- Hf6TaNbAl4 (C2/m): HSEsol DOS within ~0.4 eV of EF 0.624 states/eV per atom, energy of mixing ΔE_mix (reference states: Hf3NbAl2 and Hf3TaAl2, both in space group P-3m1) -0.113 meV/atom
- La2YFe2RuSi6 (C2/m): LDA DOS within ~0.4 eV of EF 0.702 states/eV per atom
- Si5C3Sn2 (Imm2): optB88-vdW DOS within ~0.4 eV of EF 0.251 states/eV per atom
- Mo3SnS6Se2 (P3m1): r²SCAN+D3(BJ) DOS within ~0.4 eV of EF 0.060 states/eV per atom
- Ag3Cd2BiO6 (C2/m), (010)-plane biaxial strain: -3%, cell clamped out of plane: PBEsol DOS within ~0.4 eV of EF 0.211 states/eV per atom, energy relative to the unstrained structure 26.91 meV/atom, mean biaxial stress (tension positive) -9.960 GPa
- CrMo2Pt6Zn3 (Cmmm): r2SCAN (remark: not the ground state) DOS within ~0.4 eV of EF 0.484 states/eV per atom, spin polarization near the Fermi level 31.51 %, maximum local spin moment 3.259 μ_B
- V10CuAg (C2/m): LDA DOS within ~0.4 eV of EF 1.119 states/eV per atom
- La2AlZn (Cmmm): PBEsol DOS within ~0.4 eV of EF 0.805 states/eV per atom, Γ-point frequency of the computational cell's topmost phonon branch 222.4 cm⁻¹
- MoIr2Zn (Cmmm): r2SCAN DOS within ~0.4 eV of EF 0.493 states/eV per atom
- SbRuO3 (R3c): r2SCAN DOS within ~0.4 eV of EF 0.517 states/eV per atom, Voigt–Reuss–Hill shear modulus 41.94 GPa, VRH Young's modulus 107.4 GPa, elastic stiffness c11 226.4 GPa, elastic stiffness c12 171.4 GPa, elastic stiffness c13 56.31 GPa
- HfTiNi2Si8 (P2/m): PBEsol DOS within ~0.4 eV of EF 0.365 states/eV per atom, Voigt–Reuss–Hill shear modulus 76.69 GPa, VRH Young's modulus 195.1 GPa, Γ-point frequency of the computational cell's topmost phonon branch 448.9 cm⁻¹, energy of mixing ΔE_mix (reference states: TiNiSi4 and HfNiSi4, both in space group R-3m) 6.339 meV/atom, ν_VRH 0.272
- NbSiSe (P4/nmm): HSE06+D3(BJ) DOS within ~0.4 eV of EF 0.361 states/eV per atom
- Nb6CN5 (Amm2): PBEsol DOS within ~0.4 eV of EF 0.129 states/eV per atom, Voigt–Reuss–Hill shear modulus 177.4 GPa, VRH Young's modulus 444.6 GPa, ν_VRH 0.253, longitudinal wave speed cL in a polycrystal 8.295 km/s, transverse sound velocity vt of the polycrystalline aggregate 4.772 km/s
- Cd3AlB8 (P6/mmm): PBEsol DOS within ~0.4 eV of EF 0.198 states/eV per atom
- Sc2ZrTiAg8 (I4/mmm): r2SCAN DOS within ~0.4 eV of EF 0.378 states/eV per atom, spin polarization near the Fermi level 9.67 %, maximum local spin moment 1.102 μ_B
- AuZn (Pmma), in the AuAg lattice: BEEF-vdW DOS within ~0.4 eV of EF 0.340 states/eV per atom, Γ-point frequency of the computational cell's topmost phonon branch 118.7 cm⁻¹
- TaNb2N3 (P6_3/mmc): HSE06 DOS within ~0.4 eV of EF 0.154 states/eV per atom
- Co2AgAl2 (Cm): optB86b-vdW DOS within ~0.4 eV of EF 0.852 states/eV per atom, spin polarization near the Fermi level -37.03 %, maximum local spin moment 1.033 μ_B
- Zr8Pt2CuNi (I4/mmm): r²SCAN-L DOS within ~0.4 eV of EF 0.762 states/eV per atom
- Co4AgRuAl4 (P2/m): PBEsol DOS within ~0.4 eV of EF 0.889 states/eV per atom, spin polarization near the Fermi level -39.53 %, Voigt–Reuss–Hill shear modulus 61.36 GPa, VRH Young's modulus 163.6 GPa, Γ-point frequency of the computational cell's topmost phonon branch 403.1 cm⁻¹, maximum local spin moment 1.385 μ_B
- Y6PdPtAg4 (I4/mmm): r²SCAN+SOC DOS within ~0.4 eV of EF 0.658 states/eV per atom, energy of mixing ΔE_mix (reference states: Y3PdAg2 and Y3PtAg2, both in space group P4/mmm) -3.389 meV/atom
- Rb2AuBr3Cl (Amm2): AM05 DOS within ~0.4 eV of EF 0.332 states/eV per atom
- Ca2ReNi2 (C2/m), in the Ca2MnNi2 lattice: LDA DOS within ~0.4 eV of EF 0.923 states/eV per atom
- CoCu3 (C2/m): r2SCAN DOS within ~0.4 eV of EF 0.448 states/eV per atom, spin polarization near the Fermi level -38.81 %, maximum local spin moment 1.947 μ_B
- TiW3Si8 (Pmmm): HSE12s DOS within ~0.4 eV of EF 0.191 states/eV per atom
- Ba3Pt2AuAs3 (R32): HSE06 DOS within ~0.4 eV of EF 0.272 states/eV per atom, Voigt–Reuss–Hill shear modulus 29.04 GPa, VRH Young's modulus 76.05 GPa, Γ-point frequency of the computational cell's topmost phonon branch 208.2 cm⁻¹, ν_VRH 0.310, longitudinal wave speed cL in a polycrystal 3.517 km/s
- ZrV3B8 (P6/mmm): LDA+SOC DOS within ~0.4 eV of EF 0.361 states/eV per atom
- HfTa3Ti6Ir2 (R3m): r2SCAN DOS within ~0.4 eV of EF 0.848 states/eV per atom, Γ-point frequency of the computational cell's topmost phonon branch 413.5 cm⁻¹, energy of mixing ΔE_mix (reference states: Ta2Ti3Ir and Hf2Ti3Ir, both in space group R-3m) 2.110 meV/atom
- RhPt5 (P4/mmm): optB88-vdW DOS within ~0.4 eV of EF 1.617 states/eV per atom
- CaCo2Si2 (I4/mmm): HSEsol DOS within ~0.4 eV of EF 0.228 states/eV per atom, Γ-point frequency of the computational cell's topmost phonon branch 420.4 cm⁻¹
- Pb3HgSn2Te6 (Amm2): r²SCAN+SOC DOS within ~0.4 eV of EF 0.261 states/eV per atom
- ScInTe2 (C2/m): LDA DOS within ~0.4 eV of EF 0.294 states/eV per atom